Calculations on trigonal Mg4Rh2Ag3 [P-3m1] with r2SCAN meta-GGA yield a shear modulus G of 40.0 GPa, an elastic modulus of 106 GPa, a Poisson's ratio ν of 0.32, a calculated density of 7.10 g/cm^3, a bulk modulus under hydrostatic loading of 96.6 GPa and a universal anisotropy factor AU of 1.9.

Calculations on monoclinic nickel metaphosphate [C2/c] with r2SCAN+U shifted to the HSE06 gap yield a n at 589 nm along the indicatrix axis 6° from the crystallographic c axis of 1.66, a nb(589 nm) of 1.69 and a refractive index at 589 nm for light polarized almost perpendicular to the bc plane of 1.70.

Calculations on La2GaSi [P21/m] with r2SCAN meta-GGA (remark: metallic, and in good metals electrons carry most of the heat) yield a ratio of bulk to shear moduli (K/G) of 1.52, a vl of 4.42 km s⁻¹, a transverse elastic wave velocity vt of 2.62 km s⁻¹, an average speed of sound of 2.90 km s⁻¹, a Debye temperature TD of 287 K and a minimum phonon thermal conductivity of 0.60 W/m·K.

With r2SCAN+rVV10 shifted to the HSE06 gap, we obtain for triclinic CsTcHBr6 [P-1] a n(0) of 2.13, an electronic part of the relative permittivity (εel) of 4.56, a n at 589 nm of 2.33, a long-wavelength refractive-index anisotropy of 0.238, a birefringence at 589 nm of 0.324 and a direct optical absorption onset E_onset at 1 μm⁻¹ of 2.52 eV.

Calculations on triclinic C16H24Br4N2Zn [P1] with r2SCAN+rVV10 yield an E(VB) − E(VB−1) of 0.01 eV.

Calculations on orthorhombic RuIr3Ga4 [Pmmm] with r2SCAN meta-GGA yield a calculated band gap including spin-orbit coupling of 0.00 eV.

Calculations on orthorhombic Rb3Eu(BO3)2 [Pnnm] with r2SCAN meta-GGA yield a VB effective density of states at 300 K of 1.2e+20 per cm³, a valence-band separation Ev1 − Ev2 within the VBM spin channel of 0.00 eV and an absolute energy difference between the majority- and minority-spin VBMs of 0.17 eV.

With r2SCAN+rVV10, we obtain for monoclinic Ta2SiTe4 [P2_1/c] a calculated bandgap of 0.13 eV.

Calculations on cubic PtGaSn [F-43m] with r2SCAN meta-GGA yield an unscreened free-carrier plasma energy ħω_p of 7.03 eV, a lowest-energy plasmon of 14.58 eV, a plasmonic quality factor −ε1/ε2 at 633 nm of 0.30, a solar absorptance αs (opaque) of 34 %, a visible light transmittance of a 10 nm film of 29 % and an absorptive part ε2 of the interband dielectric function averaged from 800 to 2500 nm of 19.

Calculations on C10H8Ag3ClN2O4S2 [C2/c] with r2SCAN+rVV10 yield a distance between the nearest carbon and hydrogen atoms of 1.08 Å, a distance between the nearest carbon and nitrogen atoms of 1.34 Å, a distance between the nearest oxygen and chlorine atoms of 1.45 Å, a distance between the nearest carbon and sulfur atoms of 1.76 Å, a distance between the nearest silver and nitrogen atoms of 2.24 Å and a distance between the nearest silver and sulfur atoms of 2.37 Å.

Calculations on orthorhombic strontium orthogermanate [Ama2] with r2SCAN meta-GGA yield an energy above the convex hull of 58 meV per atom, an atomisation energy per atom of 5.38 eV atom⁻¹ and a calculated density of 4.77 g/cm^3.

Calculations on hexagonal VIrSi [P-6m2] with r2SCAN meta-GGA yield a magnetization M of 0.00 μB per atom.

Calculations on monoclinic La3Al2TiO9 [C2/m] with HSE06 hybrid DFT yield a calculated bandgap of 1.25 eV.

Calculations on trigonal Mg2Al2Se5 [P-3m1] with HSE06 hybrid DFT yield a calculated bandgap of 2.14 eV.

Calculations on triclinic C14H8Mn2N12W [P-1] with r2SCAN+rVV10 yield an average Mn Bader charge of 1.55 e, an average W Bader charge of 2.08 e, an average C Bader charge of 0.73 e, an average N Bader charge of -1.44 e and an average H Bader charge of 0.23 e.

With r2SCAN meta-GGA, we obtain for the 193Ir Mössbauer spectrum of rhombohedral Ba2NiIrGa6 [R-3m] an isomer shift at Ir nuclei with respect to a metallic Ir absorber of -0.03 mm/s.

Calculations on hexagonal Zr3CoAl3Si2 [P-62m] with r2SCAN meta-GGA yield an average Bader volume of Zr of 14.8 Å3, an average Bader volume of Co of 24.5 Å3, an average Bader volume of Al of 9.2 Å3 and an average Bader volume of Si of 25.7 Å3.

Calculations on orthorhombic Sr2InGeTe5 [Cmc2_1] with r2SCAN+rVV10 yield a volume of 32.8 A^3/atom.

Calculations on rhombohedral Cu6Al [R-3] with r2SCAN meta-GGA yield a reflectance at 450 nm of 55 %, a reflectance at 550 nm of 67 %, a reflectance at 633 nm of 81 % and a reflectance at 650 nm of 83 %.

With r2SCAN shifted to the HSE06 gap, we obtain for trigonal K3GdNb2O8 [P-3m1] a refractive index for 589 nm light polarised normal to the c axis of 1.79 and a refractive index nc at 589 nm of 1.86.

Calculations on monoclinic LaBiZnFeO6 [Pc] with r2SCAN+U yield an elastic stiffness C44 of 27.0 GPa, an elastic stiffness C55 of 52.2 GPa, an elastic stiffness C66 of 54.6 GPa, an elastic stiffness C15 of -3.6 GPa, an elastic stiffness C25 of 0.0 GPa and an elastic stiffness C35 of 15.1 GPa.

With r2SCAN meta-GGA, we obtain for tetragonal Cu2InGaS4 [I-42m] a centre of gravity of the occupied Ga 4s states with respect to the top of the valence band of -8.62 eV, an electron occupation of the 4p subshell per gallium atom of 1.7, an electron occupation of the 3p subshell per sulfur atom of 4.7 and a centre of gravity of the occupied S 3p states with respect to the top of the valence band of -4.23 eV.

Calculations on trigonal RbPdIO6 [P312] with r2SCAN shifted to the HSE06 gap yield a direct optical absorption onset E_onset at 1 μm⁻¹ of 3.36 eV, a calculated energy difference ΔE (absorption onset minus band gap) of 0.03 eV, a direct optical absorption onset E_onset at 10 μm⁻¹ of 3.61 eV, an α_direct at λ = 589 nm of 0.00 per μm and a limiting efficiency of a 0.5-micrometre-thick solar cell based on the direct absorption spectrum of 1.9 %.

Calculations on Ni3FeTe4 [P-43m] with r2SCAN meta-GGA yield a maximum local spin magnetic moment μ_spin within a sphere of 2.91 Bohr magnetons.

Calculations on orthorhombic Sr2ScAlTe5 [Cmc2_1] with r2SCAN+SOC yield a spin splitting of the valence band of 0.00 meV, an α (VB spin splitting) of 0.05 eV Å, a conduction-band spin splitting of 0.00 meV and a coefficient α of the linear-in-k spin splitting in the conduction band of 0.06 eV Å.

Calculations on triclinic C6H9F6NdO9 [P-1] with r2SCAN+rVV10 yield a distance between the nearest hydrogen and oxygen atoms of 0.96 Å, a distance between the nearest hydrogen and carbon atoms of 1.09 Å, a distance between the nearest carbon and oxygen atoms of 1.25 Å, a distance between the nearest carbon and fluorine atoms of 1.36 Å and a distance between the nearest neodymium and oxygen atoms of 2.37 Å.

With r2SCAN meta-GGA, we obtain for monoclinic Pd5PtCu6 [C2/m] a real permittivity ε′ at 633 nm of -11 and an imaginary part of the dielectric function at 633 nm of 18.

Calculations on monoclinic Y2Sc2C2N [C2/m] with r2SCAN meta-GGA yield a magnetic moment at the Y site of 0.05 Bohr magnetons and a magnetic moment at the Sc site of 0.06 Bohr magnetons.

Calculations on monoclinic La3PTe2 [C2/c] with r2SCAN+rVV10 yield an EF-referenced center of mass of the occupied Te 5s partial DOS of -12.08 eV, an electron occupation of the 5p subshell per tellurium atom of 4.4 and an EF-referenced center of mass of the occupied Te 5p partial DOS of -3.83 eV.

Calculations on CaFeB4 [Cmmm] with r2SCAN meta-GGA yield a DOS(EF) of 0.040 per eV per atom.

Calculations on monoclinic YCr4Cm3O12 [Pm] with r2SCAN+U yield an electric field gradient (EFG) Vzz at yttrium nuclei of -6.93 ×10²¹ V/m² and an asymmetry parameter η of the Y EFG tensor of 0.15.

Calculations on monoclinic Na2MgNpS4 [P2/m] with r2SCAN shifted to the HSE06 gap yield a calculated energy difference ΔE (absorption onset minus band gap) of 0.18 eV, a direct optical absorption onset E_onset at 10 μm⁻¹ of 3.63 eV, an α_direct at λ = 589 nm of 0.00 per μm and a limiting efficiency of a 0.5-micrometre-thick solar cell based on the direct absorption spectrum of 4.9 %.